Computed values

Cu6CSe (P-6m2), at 12 GPa; PET-OMat-S (machine-learned potential); mean atomic volume 11.8 Å³/atom